Simulation summary

Ga for Si in plane 1 (site 2, with 2 Ti and 2 Si as neighbours) at a contact of amorphous Ti0.50Si0.50 on Si, sample 10 by r2SCAN (VASP, relaxed) -> segregation energy relative to the bulk -1.06 eV, electron barrier height shift 0.158 eV, excess volume introduced by the dopant 1.46 Å^3
Ru (10-15) grain boundary (structure 2) with interstitial O at site 3 and substitutional O at both the loose and tight sites by LDA (CP2K, unrelaxed, minimal basis) -> specific resistance γR 0.6191 fΩ m²
Σ = 11 (113) boundary in cobalt by PET-MAD (a learned potential) -> grain boundary excess energy 0.581 J/m^2, excess volume per unit area 0.140 angstrom
oxygen on a monolayer of Pt on Ru(0001), after 3 L of O2 at 400 K by the mean of r2SCAN and BEEF-vdW -> Ead of the most recently adsorbed O atoms -0.368 eV, adsorption energy averaged over all adsorbed O atoms -0.309 eV
Σ17(410) grain boundary in Cu with O at interstitial site 1 by r2SCAN (our DFT code, relaxing) -> segregation energy per point defect -1.19 eV, grain boundary excess energy 0.28 J/m^2, excess volume per unit area 0.562 angstrom, specific resistance γR 0.6311 fΩ m²
oxygen on a monolayer of Ta on Os(0001) at +2% strain by PET-MAD (a learned potential) -> ΔE_ads(O, θ = 1/4 ML) -6.59 eV, differential Ead of O (θ from 1/4 to 1/2 ML) -5.75 eV, differential O adsorption energy from 1/2 to 1 ML -4.94 eV, out-of-plane O vibration frequency at 1/4 monolayer 572 1/cm
Se for Ge in the film (site 2, with 3 Ti, 2 Ge and 1 Si as neighbours) at a contact of amorphous Ti0.50(Si,Ge)0.50 on Si0.5Ge0.5, sample 23 by PET-MAD (a learned potential, unrelaxed) -> segregation energy relative to the bulk -1.28 eV
S for Ge in the film (site 15, with 5 Ti and 1 Ge as neighbours) at a contact of amorphous Ti0.50(Si,Ge)0.50 on Si0.5Ge0.5, wide sample 7 by r2SCAN (VASP, relaxed, force limit: 0.01) -> segregation energy relative to the bulk -3.16 eV, electron barrier height shift -0.0214 eV, excess volume introduced by the dopant 1.42 Å^3
Ge jump along O-Sn-O, with Sn replacing Si⁴⁺, at a +2.0%-strained Si(110)/SiO2 interface (model D, around site 16, ∠Si-O-Si = 129° and 152°) by hybrid DFT (HSE06) -> ΔEf referenced to the same atom in the Si crystal 1.29 eV, E_final − E_initial for the jump 0.235 eV
sulfur dopant replacing silicon at site 2 of atomic plane 3 (coordinated by 4 Si) at the interface between silicon and amorphous Ti0.50Si0.50, sample 21 by DFT (r2SCAN) -> excess volume introduced by the dopant -0.00555 Å^3, post-dopant-removal residual energy 0.00094 eV, absolute residual ΔV after dopant removal 0.071 Å^3
Rh/Os/Pt(111) surface (one Rh layer) with adsorbed oxygen by the mean of r2SCAN and BEEF-vdW -> ΔE_ads(O, θ = 1/4 ML) -1.89 eV, differential Ead of O (θ from 1/4 to 1/2 ML) -1.40 eV, differential O adsorption energy from 1/2 to 1 ML -0.677 eV, ΔΦ at 1/4 ML 0.81 eV, out-of-plane O vibration frequency at 1/4 monolayer 443 1/cm, energy change ΔE for reversing the order of the top two layers beneath an oxygen adlayer -0.10 eV atom⁻¹
H3Si–SiH3 bond insertion by P(NH2) by OrbMol (a learned potential, on PBE0 structures) -> activation barrier for insertion 13.31 kJ/mol, energy change of the reaction -215.64 kJ/mol, singlet–triplet splitting of the attacking species 3.10 kJ/mol
a Σ5(310) grain boundary in Mo with O in hole 3 and C for its roomy atom and O for its tight atom by LDA (CP2K, unrelaxed, minimal basis) -> specific resistance γR 1.084 fΩ m²
C impurity occupying Si site 11 in the amorphous Ti0.50Si0.50 contact film on Si (sample 7, neighbouring atoms: 7 Ti and 2 Si) by r2SCAN (VASP, relaxed) -> segregation energy relative to the bulk -0.526 eV, electron barrier height shift 0.0481 eV, excess volume introduced by the dopant -1.11 Å^3
phosphorus impurity occupying germanium site 4 in plane 4, surrounded by 3 Ge and 1 Si, at an amorphous Ti0.50(Si,Ge)0.50 contact on Si0.5Ge0.5 (sample 4) by r2SCAN (VASP, relaxed) -> segregation energy relative to the bulk -0.285 eV, electron barrier height shift -0.473 eV, excess volume introduced by the dopant 5.37 Å^3
Σ = 3 (111) boundary in iridium with two Si_Ir defects per 2× cell (one at the large-volume site, one at the small-volume site) by LDA (Quantum ESPRESSO, on a learned potential's structure) -> segregation energy per point defect -0.778 eV, grain boundary excess energy -1.81 J/m^2
atomic oxygen on the Tc(0001) surface by r2SCAN (VASP, four layers) -> ΔE_ads(O, θ = 1/4 ML) -3.76 eV, differential Ead of O (θ from 1/4 to 1/2 ML) -3.53 eV, differential O adsorption energy from 1/2 to 1 ML -2.94 eV, ΔΦ at 1/4 ML 0.29 eV, out-of-plane O vibration frequency at 1/4 monolayer 519 1/cm
S for Ge in the film (site 1, with 1 Ti and 5 Ge as neighbours) at a contact of amorphous Ti0.50Ge0.50 on Ge, sample 2 by PET-MAD (a learned potential, unrelaxed) -> segregation energy relative to the bulk -1.23 eV
silicon atom hopping along the O-Si⁴⁺-O linkage around site 13 (Si-O-Si bond angles of 120° and 151°) in an amorphous SiO2 network with one oxygen vacancy by PET-MAD (a learned potential) -> ΔEf referenced to the same atom in the Si crystal 4.49 eV, E_final − E_initial for the jump -0.428 eV, activation energy for migration 1.11 eV
Mo Σ5(310) grain boundary with C at interstitial site 1 by r2SCAN (our DFT code, on a learned potential's structure) -> specific resistance γR 1.683 fΩ m²
B hopping along O-Si⁴⁺-NH(for O) at a thick rough Si(001)/SiO2 interface, model C (around 25: Si-O-Si 136° and 142°) at -2.0% strain with charge +1 by PET-MAD (a learned potential) -> E_final − E_initial for the jump -0.862 eV, activation energy for migration 2.02 eV
O adlayer on a monolayer Zn film on the Os(0001) substrate by r2SCAN (our DFT code) -> ΔE_ads(O, θ = 1/4 ML) -2.12 eV, ΔΦ at 1/4 ML 0.47 eV, out-of-plane O vibration frequency at 1/4 monolayer 379 1/cm
aluminum dopant replacing silicon at site 1 of atomic plane 1 (coordinated by 4 Si) at the interface between silicon and amorphous Pt0.50Si0.50, sample 1 by r2SCAN (VASP, relaxed) -> segregation energy relative to the bulk -0.466 eV, electron barrier height shift 0.214 eV, excess volume introduced by the dopant 2.06 Å^3
antimony dopant replacing silicon at site 1 of atomic plane 4 (coordinated by 4 Si) at the interface between silicon and amorphous Zr0.50Si0.50, sample 2 by r2SCAN (VASP, unrelaxed) -> segregation energy relative to the bulk -0.215 eV, electron barrier height shift -0.639 eV
Rh Σ5(210) grain boundary with S at interstitial site 1 by DFT (r2SCAN) -> segregation energy per point defect -1.95 eV, grain boundary excess energy -0.463 J/m^2, excess volume per unit area 0.841 angstrom, specific resistance γR 0.5418 fΩ m²
Al-for-Si substitution at plane 4, site 8 (4-fold coordinated by Si) in wide sample 7 of the a-Ti0.50Si0.50-on-Si contact by a tunnelling model on r2SCAN (VASP, relaxed) -> log10 of the specific contact resistivity in Ω·cm² -9.25
P hopping along Si³⁺-O-Ge(for Si⁴⁺) at a rough Si(001)/SiO2 interface (across 28: Si-O-Si 163°) with charge +1 by PET-MAD (a learned potential) -> ΔEf referenced to the atom in the Si crystal and the host at the same charge q 4.02 eV, E_final − E_initial for the jump -0.414 eV
Ru (20-21) GB co-doped with S (interstitial position 1) and O (large-volume substitutional position) by PET-MAD (a learned potential) -> segregation energy per point defect -1.14 eV, grain boundary excess energy -0.696 J/m^2, excess volume per unit area 0.987 angstrom
Σ17(410) grain boundary in Cu with S for its roomy atom and its tight atom taken out by LDA (SIESTA, on a learned potential's structure, single-ζ) -> specific resistance γR 0.7232 fΩ m²
As migration along Si²⁺–O–Si⁴⁺ at a rough Si(001)/SiO2 interface (across 27, Si–O–Si bond angle 160°) by PET-MAD (a learned potential) -> ΔEf referenced to the same atom in the Si crystal 3.82 eV, activation energy for migration 0.833 eV
vacancy-containing Σ3(111) Cu grain boundary (small-volume atomic site vacant) by PET-MAD (a learned potential) -> segregation energy per point defect -1.18 eV, excess volume per unit area 0.00315 angstrom
Si(001)/SiO2 interface model A at -3.0% strain with C migrating along NH-Sn-NH around site 4 (NH substituted for both O atoms and Sn for Si⁴⁺, Si-O-Si angles 126° and 162°) by PET-MAD (a learned potential) -> E_final − E_initial for the jump 1.41 eV, activation energy for migration 2.81 eV